First-principles data

CdZn3O4 (P-4m2)
functional: r2SCAN+D4
remark: doubtful
static relative permittivity: 10

MoBr6 (P-31m), P = 4.5 GPa
functional: r2SCAN+D3(BJ)
lattice parameter a: 6.018 Å
cell length c: 5.532 Å
mass density: 5.506 g cm⁻³
mean distance to the closest neighbouring atom: 2.439 Å
smallest first-neighbour distance of bromine: 2.439 Å
maximum first-shell bond length around bromine: 2.439 Å

AgInTe2O8 (C2/m), (001) plane strained biaxially by -1.5%
functional: DFT (PBEsol)
volume: 16 Å3/atom

Cu2CdSnS2Se2 (Fmm2)
functional: SevenNet-0 (machine-learned potential)
E_form: -0.4 eV per atom

V2W3C2N3 (P-6m2)
functional: DFT (PBEsol)
elastic constant C33: 843.7 GPa
elastic constant C44: 222.8 GPa
Poisson's ratio (Hill): 0.229
longitudinal sound speed in the polycrystalline material: 7.503 km s⁻¹
vt (polycrystal): 4.446 km s⁻¹
Debye temperature from elastic constants: 690.3 K

TiZrSnC (P63mc)
functional: rVV10
electronic density of states near the Fermi level (within about 0.2 eV): 0.468 states/eV per atom

dihafnium nitride (P-3m1)
functional: DFT (PBEsol)
remark: without LO-TO splitting
top zone-centre optical mode: 519 cm-1

CaZnVO4 (Imma)
functional: hybrid DFT (HSE06)
calculated bandgap energy: 2.5 eV

SnGe (Pmna), under uniaxial strain of -1% in the [010] direction
functional: GFN1-xTB (tight binding)
E_strained − E_unstrained: 0.542 meV per atom
uniaxial stress (tension positive): -0.517 GPa

Ti6In2N (P4/mmm)
functional: DFT (r2SCAN)
E_form: -0.6 eV per atom

LiLuTe2 (R-3m)
functional: DFT (r2SCAN)
hole effective mass (harmonic mean over directions): 0.343 mₑ

Ta4Nb4CoRu (Cmmm)
functional: DFT (PBEsol)
remark: doubtful: it relaxed to a cell whose proportions differ from the given one's by over 8%
electronic density of states near the Fermi level (within about 0.4 eV): 0.759 states/eV per atom
spin polarisation of the electronic states near the Fermi level: -0.65 %
isotropic shear modulus μ (Hill approximation): 64.58 GPa
VRH-averaged elastic modulus E: 176.2 GPa
largest normal-mode wavenumber at the simulation cell's Brillouin-zone center: 251.3 cm-1
maximum local spin moment: 0.430 μB

tetragonal SrHfO3 (I4/mcm), -1.5% biaxial strain in the (110) plane
functional: hybrid DFT (HSE06)
calculated bandgap energy: 5.7 eV
measured: unstrained SrHfO3 (cubic perovskite, Pm-3m): band gap 6.1 eV

Mo3Ru (P4/mmm)
functional: DFT (PBEsol)
electronic density of states near the Fermi level (within about 0.2 eV): 1.162 states/eV per atom
mean Fermi speed: 3.543 10⁵ m/s
isotropic shear modulus μ (Hill approximation): 104.5 GPa
VRH-averaged elastic modulus E: 279.6 GPa
elastic constant C11: 415.0 GPa
elastic constant C12: 231.2 GPa

KSnP (R3m)
functional: DD-RSH-CAM
calculated bandgap energy: 1.5 eV

Ta3In (P4/mmm)
functional: DFT (PBEsol)
ρλ figure of merit for basal-plane transport: 14.76 10⁻¹⁶ Ω m²
ρ0 × λ (∥ c): 25.03 10⁻¹⁶ Ω m²
Poisson's ratio (Hill): 0.296
longitudinal sound speed in the polycrystalline material: 4.311 km s⁻¹
vt (polycrystal): 2.322 km s⁻¹
Debye temperature from elastic constants: 292.6 K

CaCu4In (F-43m)
functional: hybrid DFT (HSE06)
E_form: -0.2 eV per atom

La3FeSb (P4mm)
functional: PBEsol+DMFT
largest long-lived d-shell local moment in the paramagnetic state: 0.107 μB
maximum instantaneous local moment of a d shell: 1.674 μB
mass enhancement m*/m: 1.065

Nb3Pd (Cmmm)
functional: TPSS
remark: doubtful
electronic density of states near the Fermi level (within about 0.2 eV): 0.865 states/eV per atom

BeMg2ZnSeTe3 (Amm2)
functional: vdW-DF3-opt1
hole effective mass (harmonic mean over directions): 0.338 mₑ

Ga3B4P7 (I-4m2)
functional: hybrid DFT (HSE06)
calculated bandgap energy: 1.1 eV

SrCaPt2Zn (Imm2)
functional: hybrid DFT (HSE06)
remark: without LO-TO splitting
top zone-centre optical mode: 192 cm-1

NiSi2P3 (Imm2), +3% strain along [100], no Poisson relaxation
functional: AM05
electronic density of states near the Fermi level (within about 0.2 eV): 0.284 states/eV per atom

Cs2BiOF5 (I4mm), on the lattice of Cs2SbOF5
functional: DFT (r2SCAN)
mean distance to the closest neighbouring atom: 2.284 Å
average Bi-site bond length (6 nearest neighbors): 2.042 Å